Calculations on Sn-substituted InAs (F-43m, As-site dopant fraction 6.25%, dopant concentration 1.1×10²¹ cm⁻³) (neutral dopant repeated periodically, cell clamped at the dopant-free r2SCAN+rVV10 lattice, SO coupling ignored) with r²SCAN (remark: not checked against measurements) yield a height of the valence-band maximum (VBM) above the Fermi energy of 0.226 eV and an energy difference between the conduction band edge and the Fermi level (E$_{c}$ − E$_{F}$) of 0.257 eV.

Calculations on the product complex of the gas-phase protolysis Rh(Me-amd)(CO)2 + HBr → RhBr(CO)2 + HMe-amd (singlet; HMe-amd: N,N'-dimethylacetamidine, Me-amd: N,N'-dimethylacetamidinate) with ωB97X-D3(BJ) yield a hydrogen–nitrogen distance for the bond that the reaction forms of 1.01 Å and a MBO of the H–N bond that forms in the reaction of 0.94.

With r²SCAN molecular dynamics, we obtain for the recoil ejection of AlCl from the surface of (100)-oriented aluminum with 3.1 × 10¹⁴ chlorine atoms/cm² added to its bare surface (kick along the outward normal to the group fragment of 1 Al and 1 Cl as a whole, which has 1 Al-Al and 2 Al-Cl bonds to the surface and whose Al lies 1.87 Å below the highest atom, 1.27 nm² cell at 0 K, one trajectory after a recoil of 5.009 eV) a force pulling the fragment of 1 Al and 1 Cl back (at 14.4 fs) of 2.17 eV/Å, a force pulling the fragment of 1 Al and 1 Cl back (at 28.84 fs) of 2.66 eV/Å, a force pulling the fragment of 1 Al and 1 Cl back (at 48.31 fs) of 2.22 eV/Å, a force pulling the fragment of 1 Al and 1 Cl back (at 69.93 fs) of 1.55 eV/Å, a force pulling the fragment of 1 Al and 1 Cl back (at 108.89 fs) of 0.84 eV/Å and a force pulling the fragment of 1 Al and 1 Cl back (at 175.11 fs) of 0.20 eV/Å.

With LAK on r²SCAN geometries, we obtain for an In atom (bonded to 5 O at 2.04 to 2.38 Å) in amorphous In-Ga-Zn oxide (In:Ga:Zn = 5:1:3) (defect-free, quenched sample 5) (remark: such values missed their lab check, which had only other elements; a learned potential made the glass) a ¹¹⁵In NQCC (C_Q) of 191 MHz.

With harmonic transition-state theory on rev-vdW-DF2, we obtain for CH$_{3}$N* → CH$_{2}$N* + H* on Pt(111) (remark: this method missed its lab check on barriers) a log10(k$_{f}$/s⁻¹) at 200 °C of 1.9, a log10(k$_{f}$/s⁻¹) at 300 °C of 3.9, a log10(k$_{f}$/s⁻¹) at 400 °C of 5.3 and a log10 of the backward rate constant in site⁻¹ s⁻¹ at 300 °C and unit coverages of 4.7.

With r²SCAN, we obtain for a Ge atom occupying a Si lattice site (GeSi) in sinoite (Si$_{2}$N$_{2}$O) (total magnetic moment 0 μB for q = 0 and 1 μB for q = -1) (remark: one charge is never the lowest (negative U); such barriers missed their lab check, and real ones can be far lower) a classical thermal barrier for hole capture from the 1D configuration-coordinate model, starting charge state -1 of 1.98 eV.

Calculations on the band of the Si-N stretch of NH2 bonded to Si (mixed with the motion of the slab's own bonds; 4 modes per cell) at the reacting site before the step N-H* + Hf(MeCp)2Me(OMe) → N-Hf(MeCp)2(OMe)* + CH4 on β-Si$_{3}$N$_{4}$(0001) covered with NH$_{2}$ (6.0 nm⁻²) and NH (6.0 nm⁻²) (cell area 1.5 nm²) with r²SCAN+rVV10 (remark: such values missed their lab check in r2SCAN+rVV10) yield an intensity-weighted average harmonic wavenumber of 836 cm-1 and a harmonic wavenumber ν̃ of the deuterated analogue (D instead of H) of 794 cm-1.

With PBEsol on HSE06 geometries, we obtain for a Pt atom occupying a Si lattice site (PtSi) in zinc-blende SiC (3C polytype, charge +1, spin 1/2, about C1 symmetry, nucleus: Pt with 4 C at 2.01 to 2.03 Å, part of the defect and with the most spin) a spin-up minus spin-down electron count in the atom's Voronoi cell of 0.216 electrons.